Simulation summary

- reaction of SiH₂(CH₃)₂ with H₂ to form SiH₃CH₃ and CH₄ in the gas phase: ωB97X-D3(BJ) activation entropy at 298 K and 1 bar relative to the separated reactants on the singlet surface -109.2 J/(mol K), ZPE contribution to ΔH‡ relative to the separated reactants on the singlet surface 11.3 kJ/mol
- gas-phase reaction (MeCp)Rh(1,3-chd) + N₂H₄ → Rh(NH₂NH)(1,3-chd) + MeCpH, MeCpH: 1-methylcyclopentadiene, chd: 1,3-cyclohexadiene: ωB97X-D3(BJ) activation entropy at 298 K and 1 bar relative to the separated reactants on the singlet surface -168.1 J/(mol K), ZPE contribution to ΔH‡ relative to the separated reactants on the singlet surface -8.1 kJ/mol
- ligand-exchange pathway from AlH₂F + SiH₄ to AlH₃ + SiH₃F in the gas phase: ωB97X-D3(BJ) activation entropy at 298 K and 1 bar relative to the separated reactants on the singlet surface -136.8 J/(mol K), ZPE contribution to ΔH‡ relative to the separated reactants on the singlet surface 9.8 kJ/mol
- protonolysis reaction RhF₆ + HN(CH₃)₂ → Rh(N(CH₃)₂)F₅ + HF in the gas phase: ωB97X-D3(BJ) (remark: spin-contaminated) ΔS‡(298 K, 1 bar) relative to separated reactants on the doublet surface -127.1 J/(mol K), change in zero-point energy on going from the free reactants to the doublet transition state -9.4 kJ/mol
- the gas-phase protolysis MoCl3I + HI → MoCl2I2 + HCl: ωB97X-D3(BJ) ΔS‡(298 K, 1 bar) from separated reactants on the triplet surface -152.8 J/(mol K), zero-point component of ΔH‡ for the S = 1 pathway vs. separated reactants 3.7 kJ/mol
- the gas-phase ligand exchange Pt(CH3)2(cod) + SiCl4 → Pt(CH3)(cod)Cl + SiCl3CH3, cod: 1,5-cyclooctadiene: ωB97X-D3(BJ) activation entropy at 298 K and 1 bar relative to the separated reactants on the singlet surface -180.5 J/(mol K), ZPE contribution to ΔH‡ relative to the separated reactants on the singlet surface 4.1 kJ/mol
- reaction of RuH(O)F₃ with H₂ to form RuH₂(O)F₂ and HF in the gas phase: ωB97X-D3(BJ) (remark: a species has a lower, rearranged form) activation entropy at 298 K and 1 bar relative to the separated reactants on the singlet surface -117.9 J/(mol K), ZPE contribution to ΔH‡ relative to the separated reactants on the singlet surface 12.1 kJ/mol
- gas-phase reaction Al(iPr-amd)(CH3)2 → Al(CH3)3 + CH3CH(CH3)NCNCH(CH3)CH3, iPr-amd: N,N'-diisopropylacetamidinate: PBE0-D3(BJ) (remark: the same calculation in ωB97M-V missed its lab check on main-group barriers; the saddle lies below the separated products; a bond opens before this saddle, over an unknown barrier) ΔS‡ at 298 K and 1 bar for one step 11 J/(mol K)
- ligand-exchange pathway from SiH₂F₂ + AlH₃ to SiH₃F + AlH₂F in the gas phase: ωB97X-D3(BJ) activation entropy at 298 K and 1 bar relative to the separated reactants on the singlet surface -145.6 J/(mol K), ZPE contribution to ΔH‡ relative to the separated reactants on the singlet surface 12.0 kJ/mol
- gas-phase abstraction Ni(Me-amd)2 + CH3 → Ni(CH3NC(CH2)NCH3)(Me-amd) + CH4, Me-amd: N,N'-dimethylacetamidinate: ωB97X-D3(BJ) ΔS‡(298 K, 1 bar) relative to separated reactants on the doublet surface -139.0 J/(mol K), change in zero-point energy on going from the free reactants to the doublet transition state -2.0 kJ/mol
- the gas-phase protolysis Si(CH3)3(N(CH3)2) + CH3CH2OH → Si(CH3)3(OCH2CH3) + HN(CH3)2: ωB97X-D3(BJ) activation entropy at 298 K and 1 bar relative to the separated reactants on the singlet surface -190.5 J/(mol K), ZPE contribution to ΔH‡ relative to the separated reactants on the singlet surface 1.0 kJ/mol
- reaction of MoCl₂F₃ with HF to form MoClF₄ and HCl in the gas phase: ωB97X-D3(BJ) ΔS‡(298 K, 1 bar) relative to separated reactants on the doublet surface -151.9 J/(mol K), change in zero-point energy on going from the free reactants to the doublet transition state -3.3 kJ/mol
- reaction of SiH₂I₂ with PH₃ to form PH₂SiH₂I and HI in the gas phase: ωB97X-D3(BJ) activation entropy at 298 K and 1 bar relative to the separated reactants on the singlet surface -140.2 J/(mol K), ZPE contribution to ΔH‡ relative to the separated reactants on the singlet surface -0.8 kJ/mol
- gas-phase abstraction Rh(MeCp)(chd) + OH → Rh(cyclo[CH2CHCHCHCHCH])(MeCp) + H2O, chd: 1,3-cyclohexadiene: ωB97X-D3(BJ) ΔS‡(298 K, 1 bar) relative to separated reactants on the doublet surface -148.5 J/(mol K), change in zero-point energy on going from the free reactants to the doublet transition state -2.7 kJ/mol
- the gas-phase abstraction Cu(P(CH3)3)Cp + NH2 → Cu(P(CH2)(CH3)2)Cp + NH3: ωB97X-D3(BJ) ΔS‡(298 K, 1 bar) relative to separated reactants on the doublet surface -156.5 J/(mol K), change in zero-point energy on going from the free reactants to the doublet transition state 2.8 kJ/mol
- reaction of W(OH)₃F₃ with H₂O to form W(OH)₄F₂ and HF in the gas phase: ωB97X-D3(BJ) activation entropy at 298 K and 1 bar relative to the separated reactants on the singlet surface -160.1 J/(mol K), ZPE contribution to ΔH‡ relative to the separated reactants on the singlet surface 10.9 kJ/mol
- gas-phase reaction MoH2Cp2 + Si(OH)(CH3)(OSiH3)2 → MoH(OSi(CH3)(OSiH3)2)Cp2 + H2, second reactant: a molecular model of a silanol beside a methyl; surface modeled: a low-k organosilicate: ωB97X-D3(BJ) activation entropy at 298 K and 1 bar relative to the separated reactants on the singlet surface -199.7 J/(mol K), ZPE contribution to ΔH‡ relative to the separated reactants on the singlet surface -6.2 kJ/mol